First-principles data

We ran DFT-LDA on Hf2SnS4Te2 (P3m1) (-0.8% biaxial strain in the (0001) plane) and found that its mean density of states in a window of roughly ±0.2 eV centred on EF is 0.275 states/eV per atom. When Cu6Sn (R-3m) (+1.5% isotropic strain within the (10-10) plane) is calculated with r²SCAN, the volume is 13 Å3/atom. When SnHg2Zn2S5 (C2221) is calculated with r²SCAN, the effective mass of electrons is 0.55 m0. When CoAl2 (I4/mmm) is calculated with GGA-PBEsol, the incompressibility is 153 GPa. We ran rev-vdW-DF2 on Mo2ReSSe5 (Cm) (under 8 GPa pressure) and found that its volume is 18 Å3/atom. We ran MS2 on HfTaSnS6 (P3m1) and found that its mean density of states in a window of roughly ±0.2 eV centred on EF is 0.267 states/eV per atom. We ran RPA@r2SCAN on SO2 (Fm-3m) and found that its heat of formation is 0.7 eV/atom. We ran HSE on alpha-Mg2V2O7 (P21/c) (ε_[010] = -2%, uniaxial) and found that its calculated Eg^dir is 4.938 eV, its energy difference ΔE with respect to the unstrained lattice is 2.094 meV atom⁻¹ and its σ (uniaxial, tension positive) is -2.864 GPa. When ZnAl2SnN4 (Cm) is calculated with WC, the orientationally averaged effective hole mass (harmonic average) is 0.542 m0. We ran r2SCAN0 on Cd2Pb3Sn3S8 (Pmm2) (uniaxially strained by +1.5% along [100], zero transverse strain) and found that its calculated VBM–CBM gap is 1.0 eV. We ran GGA-PBEsol on In5P2Bi2Sb (C2) (biaxially strained by +1.5% in the (001) plane, cell otherwise fixed) and found that its energy difference ΔE with respect to the unstrained lattice is 3.809 meV atom⁻¹ and its average in-plane stress (tensile positive) is 1.518 GPa. When CuNi2InSb (P3m1) is calculated with vdW-DF-cx, the mean density of states in a window of roughly ±0.2 eV centred on EF is 0.373 states/eV per atom.